Calculated properties

| formula | symmetry | functional | Fe 3d electron count per atom (filled states) | occupied Fe 3d band center relative to the Fermi level [eV] | Rh 4d electron count per atom (filled states) | occupied Rh 4d band center relative to the Fermi level [eV] | Pt 5d electron count per atom (filled states) | occupied Pt 5d band center relative to the Fermi level [eV] |
|---|---|---|---|---|---|---|---|---|
| Fe3RhPt12 | P4/mmm | r2SCAN | 6.4 | -4.16 | 8.2 | -2.55 | 9.0 | -3.68 |